First-principles data

| compound | space group | case | theory | remark | surface energy σ [J/m2] |
|---|---|---|---|---|---|
| RuIr5(100) surface | C2/m, No. 12 | 6.6 Å film | DFT (r2SCAN) | doubtful: it includes the strain energy of another functional's geometry | 2.55 |
| WVO4(010) surface | Cmmm, No. 65 | 3.4 Å film | DFT-PBE | - | 0.79 |